Computed values

Mo solute at the (10$\bar{1}$2)[1$\bar{2}$10] STGB in hcp Ru, 1.46 at/nm² of solute by GGA-PBEsol (remark: the same calculation in r2SCAN missed its lab check) → impurity segregation energy at its preferred segregation site, relative to its preferred site in bulk ruthenium (negative if bound) -0.28 eV